DFT results

an index that was given by hand run on hexagonal tungsten carbide, gap: HSE06, wavelength: 365, period: 100, width: 30, height: 150 (remark: a lower bound, with an index that was given by hand) finished: wire-grid extinction ratio at 365 nm = 67.6 dB
Meep, on r2SCAN run on HfIr3H (Pm-3m), gap: HSE06, wavelength: 365, period: 100, width: 30, height: 150 finished: wire-grid extinction ratio at 365 nm = 50.9 dB, wire-grid transmittance at 365 nm = 55 %
Meep, on r2SCAN run on TiMo3N4 (P-6m2) (remark: a lower bound) finished: wire-grid extinction ratio at 365 nm = 67.6 dB